r2SCAN gives FLa4N3 (Cmmm) an E_f of -1.94 eV per atom.
r2SCAN+rVV10 predicts that AlCuHg2S4 (I-42m) has a shear elastic modulus of 20 GPa and an E-modulus of 54 GPa.
r2SCAN predicts that Co8Hf3Sc (R3m) has a maximum magnetic moment on an individual atom of 1.38 Bohr magnetons, a J_s of 0.58 T, a Fermi-level spin polarization magnitude of 20 % and an energy of the lowest non-ferromagnetic order relative to the ferromagnetic state of 60 meV per magnetic atom.
HSE06 gives CsN (Immm) a computed direct band gap of 1.05 eV.
r2SCAN gives the GeO5Sr3(101) surface (P4/ncc) an ionization potential (IP) of 4.69 eV.
Boltzmann equation in r2SCAN+rVV10, with Se's mass set to 200.6 gives SeSi2 (Cmcm) (temperature: 300, mass of: Se, mass: 200.6) (remark: without scattering by electrons) a directionally averaged κ_L at room temperature from the r2SCAN phonon BTE with one element's mass altered of 14.64 W/mK, a lattice thermal conductivity along the most conductive direction at room temperature (BTE, r2SCAN, atomic mass of one element changed) of 22.55 W/mK, a lowest directional κ_L at room temperature (r2SCAN, phonon BTE, mass of one element altered) of 1.27 W/mK, a lattice thermal conductivity anisotropy κ_max/κ_min at room temperature with one element's mass changed (BTE, r2SCAN) of 17.81, a r2SCAN BTE isotope-pure κ_ph at room temperature, averaged over directions, with one element assigned a different mass of 16.39 W/mK and a lattice thermal conductivity along the a axis at room temperature from the Boltzmann transport equation in r2SCAN with the atomic mass of one element changed of 20.10 W/mK.
HSE06 predicts that V2Si2O7 (Fd-3m) has a computed E_g of 3.66 eV.
r2SCAN+rVV10 gives CdGe2I6 (P-31m) a volumetric mass density of 5.27 g/cm³, a decomposition energy (negative if stable) of 5 meV per atom and a crystal binding energy relative to isolated atoms of 2.46 eV per atom.
Meep, on r2SCAN+U with the gap of HSE06 gives O8V2Zn3 (P-1) a WGP ER (λ = 193 nm) of 29.2 dB and a 193 nm transmittance as a wire-grid polarizer of 28 %.
PBEsol predicts that BiGe2Sr5 (I4/mcm) has a bulk modulus K of 33 GPa.
PBEsol gives the ErPm3(20-21) surface (P6_3/mmc) a work function Φ of 3.12 eV.
HSE06, of the electrons alone, at long wavelengths predicts that Cs2WO4 (Pnma) has a birefringence of 0.008 and a RI of 1.587.
r2SCAN, with independent particles gives O5Sc6 (C2/m) a thin-film extinction coefficient (k) at λ = 193 nm of 0.44 and an optical constant n of the film at a wavelength of 193 nm of 1.50.
phonons alone in r2SCAN, at 300 K predicts that CuEr3Ni3 (Cmcm) has an electron mean free path λ (300 K) of 4.45 nm.
r2SCAN gives the AlDyNi(20-21) surface (P-62m) (no spin) a specific surface energy of 1.49 J m-2.
r2SCAN predicts that the GeSSe(110) surface (I2_12_12_1) has a specific surface energy of 0.42 J m-2.
r2SCANh predicts that Dy2Mo3O12 (P-42_1m) (remark: without LO-TO splitting) has a highest phonon wavenumber at q = 0 (without LO–TO splitting) of 1018 cm-1.
the bands' velocities (r2SCAN, with PBEsol's spin-orbit correction) predicts that HgPd3Sr4 (Pmm2) has a r²SCAN intraband plasma frequency with spin-orbit coupling correction, if any of 2.97 eV.
AMSET without the carriers' screening of phonons (r2SCAN's bands fitted to HSE06's, with spin-orbit coupling) predicts that foordite (Nb2O6Sn) has an AMSET hole drift mobility at T = 900 K of 2 cm²/(V s), an AMSET-calculated p-type power factor maximized over carrier concentration at 900 K of 1.9 μW/(cm K²), a p-type Seebeck coefficient S (10¹⁹ cm⁻³, 900 K, AMSET) of 447 μV/K, a dimensionless figure of merit at 900 K, optimized over hole concentration, for an assumed phonon thermal conductivity of 0.16, a hole mobility μ_h at 900 K along the second-highest-mobility axis (AMSET) of 1 cm²/(V s) and a hole POP scattering rate at 900 K (undoped crystal) of 712.7 per ps.
r2SCAN+rVV10 gives GaLa3Se6 (Cmc2_1) a volumetric mass density of 5.45 g/cm³, a decomposition energy (negative if stable) of 19 meV per atom and a crystal binding energy relative to isolated atoms of 5.11 eV per atom.
linear response in r2SCAN predicts that NbSn2 (P6_222) has a total EPC strength of 0.70.
r2SCAN+rVV10 predicts that BiTi2 (I4/mmm) (no spin) has an E_f of -0.22 eV per atom.
r2SCAN gives AlPdSm (Pnma) a width of the photon-energy interval showing hyperbolic behaviour of 0.00 eV, a chroma C* of 5, a L* value of 79, an a* (+ red, − green) of -1, a CIELAB b* of 5 and a plasma energy (minimum over polarisation directions) of 2.66 eV.
HSE06 gives BiCa2O6Sc (P2_1/c) a computed direct band gap of 3.88 eV and a computed E_g^SOC of 3.76 eV.